* ALD surface step MoO₂Cl₂* + Si* → MoO₂Cl* + SiCl* on Mo(110) with 10.7 nm⁻² of preadsorbed Si, surface cell area 1.12 nm²: harmonic transition-state theory on r2SCAN+rVV10//rev-vdW-DF2 (remark: the same calculation in rev-vdW-DF2 missed its lab check on clean surfaces' barriers; an adsorbed state may be short-lived; the surface itself rearranges; may be too fast, as any rise to the separated fragments isn't counted) log10 of the forward reaction rate per site in s⁻¹ at unit coverages and 200 °C 2.1, log10 of the forward reaction rate per site in s⁻¹ at unit coverages and 300 °C 4.0, log10 of the forward reaction rate per site in s⁻¹ at unit coverages and 400 °C 5.3
* interstitial N at the metastable form of the coincidence interface of C54 TiSi2(001) with N-terminated wurtzite AlN(000-1), one solute per 0.79 nm² of interface, 4:9 surface-cell match, rotation angle 0.1°, AlN under 2.5% and 1.9% in-plane strain, a shortest, c longest: PBEsol (remark: the same calculation in r2SCAN missed its lab check; an idealized interface, with no sites tried inside the AlN; the clean interface may be only metastable; the conductor would break within itself first; includes a transfer of charge that parted faces wouldn't have) Rice-Wang strengthening energy per solute atom (positive = strengthening, negative = embrittling), solute remaining on the AlN surface 1.36 eV
* a single Cu adatom on Cu(100): transition-state theory on r2SCAN+rVV10 (remark: this method missed its lab check on barriers) hop frequency per pathway in the easiest direction at 25 °C 110 s⁻¹, hop frequency per pathway in the easiest direction at 100 °C 14000 s⁻¹, hop frequency per pathway in the easiest direction at 250 °C 3.6e+06 s⁻¹, hop frequency per pathway in the easiest direction at 400 °C 7.9e+07 s⁻¹
* the reaction Al(C2H5)2Br* → Al(C2H5)Br* + C2H5* on Al-terminated γ-TiAl(110): optB88-vdW//rev-vdW-DF2 (remark: this method puts whole depositions too far uphill) reaction energy relative to isolated adsorbed species, without coadsorbate interactions -0.06 eV
* Au₄Al (P2₁3), after r2SCAN structural relaxation: r2SCAN+SOC resistivity–mean free path product, constant-λ approximation 22.7 ×10⁻¹⁶ Ω m²
* CaF2-type CoSi₂, Ta substituting for Co (Ta_Co): r²SCAN (remark: not checked against measurements) V_rel 13.1 Å3, lower bound over defect orientations of the formation energy change per unit tensile biaxial strain in the (001) plane -386 meV/%, largest (most positive or least negative) strain derivative of the formation energy among defect orientations, (001) biaxial tension 1 meV/%, lowest slope of formation energy vs. tensile strain among defect orientations, uniaxial stress along [100] -120 meV/%, strain derivative of the defect formation energy for uniaxial stress along [100] (tensile strain positive), maximum over defect orientations 121 meV/%
* CH₃CH₂I/Ru(0001): detailed balance with unit sticking on optB88-vdW//rev-vdW-DF2 (remark: the same calculation in rev-vdW-DF2 missed its lab check on binding energies) log10 k_des (s⁻¹) at 200 °C 1.8, log10 k_des (s⁻¹) at 300 °C 4.3, log10 k_des (s⁻¹) at 400 °C 6.0
* sinoite (Si₂N₂O), F–vacancy complex (F_O–V_N), charge -1, spin 1/2, about C1 symmetry, nucleus: Si with 1 O at 1.64 Å, 2 N at 1.74 to 1.76 Å and 1 Si at 2.52 Å, 3.6 Å from the atom with the most spin: DD-PBE0 on HSE06 geometries net spin within the atom's Voronoi cell 0.092 electrons
* clean (001) surface of GaAs in the c(4×4)β structure, reaction Ga(C2H5)3(g) → Ga(C2H5)2* + C2H5* (dissociative adsorption) at the two atoms of one dimer (bare As and bare As), middle dimer of the dimer group, 1.28 nm² slab cell: transition-state theory on r2SCAN+rVV10 (remark: this method missed its lab check on barriers) lg(k/s⁻¹), adsorbed state → TS, at 400 °C 2.1, lg(k/s⁻¹), adsorbed state → TS, at 550 °C 3.9, lg(k/s⁻¹), adsorbed state → TS, at 700 °C 5.2
* interstitial O in amorphous In-Ga-Zn oxide (In:Ga:Zn = 2:1:2), at a site where it rests at charge 0 as a peroxide ion, with O bonded to Zn at 2.00 Å, In at 2.14 Å, and O bonded to Zn at 1.93 Å, In at 2.27 Å: DD-PBE0 (remark: a learned potential made the glass; not checked against measurements, and a related check on crystals missed; a single hole may be bound too weakly; one site in one model) effective correlation energy U -0.87 eV
* wurtzite ZnO (P63mc), interstitial Al, in the growth that favours it most, with chemical potentials relative to the elements of -3.57 eV for Al: r2SCAN with HSE06 band edges (remark: a lower state may be missing; an unsure finite-size correction; not checked against measurements) ΔEf(q = +3) with the Fermi energy at the VBM -2.86 eV, midgap formation energy 0.96 eV
* dried amorphous SiO2, with strained, exposed Si and 1.4 free OH per nm², reaction RuO4 → RuO4* (with its Ru=O added across a bond of the surface's Si, which opens), 1.45 nm² cell, gas at 10 Pa: transition-state theory on HSE06-D3(BJ)//r2SCAN+rVV10 (remark: r2SCAN+rVV10 missed its lab check on sticking probabilities; no saddle was found; one patch of a glass that a learned potential made; the slab has a lower form) log10(r_fwd / s⁻¹) per site at 250 °C, reverse reaction neglected 4.3
* gas-phase dissociative electron attachment e⁻ + n-C3F7I → n-C3F7⁻ + I, parent molecule: heptafluoro-1-iodopropane: B2GP-PLYP-D3(BJ)//ωB97X-D3(BJ) (remark: not checked against measurements) thermochemical threshold at 0 K 0.20 eV
* isolated slab with 8 metal-atom layers built from bulk ferroelectric Pca21 Hf₀.₅Zr₀.₅O₂ in the (110) orientation, clean slab, biaxial strain of +1.5%, polar axis along c, alternating Hf/Zr layers: r2SCAN+rVV10 (remark: not checked against measurements; rough) triplet–singlet energy difference (positive when the singlet is lower) 4.6 eV
* HfO₂ (Pca2₁), H in an interstitial position (Hᵢ), defect charge +1, C1 point symmetry: PBEsol at r2SCAN's lattice hydrogen–oxygen bond distance in the defect center 0.992 Å, H...O separation between the hydrogen of the defect and the closest acceptor it points towards 1.918 Å
* amorphous In-Zn oxide (In:Zn = 1:5), Zn atom (with a share of the trapped electrons; neighbours O at 1.94, 1.98 and 2.06 Å; nearest metal In at 2.85 Å; 4.37 Å from the defect) at interstitial H (charge -1; as a hydroxyl; nearest metals Zn at 2.3 Å, Zn at 2.4 Å, Zn at 2.4 Å, Zn at 2.5 Å and In at 2.8 Å): r²SCAN (remark: a learned potential made the glass; it may ionize in a larger cell; metals trap two of the electrons, and in HSE06 such forms are almost never as stable as charge +1) Δns in the atomic sphere relative to the same atom without the defect 0.05
* the gas-phase reaction S(OMe)2 → SH(OMe) + HCHO: transition-state theory on ωB97M(2)//PBE0-D3(BJ) (remark: not checked against measurements) decadic logarithm of k∞ in s⁻¹ at a temperature of 200 °C -24.9, decadic logarithm of k∞ in s⁻¹ at a temperature of 300 °C -18.2, decadic logarithm of k∞ in s⁻¹ at a temperature of 400 °C -13.5
* c-[CH₂CH₂CH₂CHCH] adsorbed on Mo₃Si(110) with Si termination: r2SCAN+rVV10//rev-vdW-DF2 (remark: the same calculation in rev-vdW-DF2 missed its lab check on binding energies) ΔG_ads (harmonic approximation, 200 °C, 10 Pa) 0.45 eV, ΔG_ads (harmonic approximation, 300 °C, 10 Pa) 0.73 eV, ΔG_ads (harmonic approximation, 400 °C, 10 Pa) 1.01 eV
* gaseous RuI2(CO)3, name: tricarbonyldiiodoruthenium: ωB97M-V//ωB97X-D3(BJ) (remark: not checked against measurements; includes a large, rough spin-orbit shift) IE_v 8.52 eV
* pair of neutral S and Zr atoms in vacuum, lowest electronic state found, relative to the separated-atom limit: scalar-relativistic r2SCAN (remark: not checked against measurements) pair interaction energy at an interatomic distance of 0.5 Å 1212.2 eV, pair interaction energy at an interatomic distance of 0.6 Å 690.6 eV, pair interaction energy at an interatomic distance of 0.7 Å 428.3 eV, pair interaction energy at an interatomic distance of 0.8 Å 277.5 eV
* TaNCl* dissociation into TaCl* and N* on the N-terminated ε-TaN(10-11) surface: rev-vdW-DF2 (remark: this method missed its lab check; the saddle has no imaginary mode on a rigid slab) activation energy from the adsorbed reactant 1.39 eV
* gaseous ZrCl3(Me-amd), name: trichloro(N,N'-dimethylacetamidinato)zirconium: ωB97X-D3(BJ) min. Zr-Cl distance (centre to ligand) 2.336 Å, longest Zr(center)–Cl(ligand) distance 2.373 Å, min. Zr-N distance (centre to ligand) 2.166 Å, longest Zr(center)–N(ligand) distance 2.196 Å, smallest angle subtended at zirconium by two bonded chlorine atoms 100 deg, largest angle subtended at Zr by two Cl atoms 112 deg
* aqueous conversion of [Fe(NO3)(H2O)5]⁺ (octahedral, quintet, ligand bound by 1 O) to [Fe(NO3)(H2O)4]⁺ (octahedral, quintet, ligand bound by 2 O), balanced by liquid water; ligand, in any protonation state: nitrate: r2SCAN-D4/SMD//B3LYP-D4 with no outer waters (remark: not checked against measurements) standard ΔG at 25 °C 8.4 kJ mol⁻¹
* (10-10) surface of AlN with one NH₂ group bound to each outermost aluminum atom and one hydrogen atom to each outermost nitrogen atom, Al atom (in AlBr2; bonded to 2 Br, and to 3 N of the surface) of the adsorbed product of the step N-H* + AlBr3 → N-AlBr2* + HBr, adsorbate coverage of 1.08 per nm²: r2SCAN ΔSCF on r2SCAN+rVV10 geometries (remark: its lab check passed, but had no case like this; its calibration, in a metal, may not carry over; the product may have lower forms) EB(Al 2p3/2) (adsorbate-free surface E_vac = 0, calibrated to one experimental line) 78.66 eV